Computed values

Q: What does r2SCAN+rVV10 give for triclinic C14H4Te12 [P-1] (under 3 GPa)?
A: The mean atomic volume is 18.1 Å3/atom.